Computed values

[RPBE//rev-vdW-DF2] the reaction CF2O* → CF2* + O* on Rh(100) (remark: the reactant is unbound in this method, so this means little): activation energy from the adsorbed reactant = 0.87 eV